Within rev-vdW-DF2, the band of the Si-O stretch of OH bonded to Si (the lower in wavenumber of 2 such; one mode per cell) at the reacting site after the step Zn-O-H* + Hf(NMe2)4 → Zn-O-Hf(NMe2)3* + HNMe2 (earlier: ZnMe2 binds at O-H and loses Me as CH4, then H2O replaces the grafted group's Me with OH, releasing CH4) on low-cristobalite SiO2(101) (single-silanol coverage: 4.9 nm⁻²) (1.6 nm² cell) (remark: such values missed their lab check in r2SCAN+rVV10; the product may have lower forms) is found to have a band position (harmonic approximation) of 883 cm⁻¹.